Calculated properties

Q: What does r²SCAN give for an O atom (bonded to 2 Ga and 1 Zn; to 2 Ga and 2 Zn without the defect; 3.66 Å from the defect) at interstitial H (charge +1; as a hydroxyl; nearest metals Ga at 2.5 Å, Zn at 2.5 Å, Zn at 2.9 Å, In at 3.1 Å and In at 3.4 Å) in amorphous InGaZnO4 of low density (5.24 g/cm³) (remark: such values missed their lab check; a learned potential made the glass)?
A: The quadrupole coupling C_Q of ¹⁷O is 5.03 MHz and the field-gradient asymmetry η is 0.27.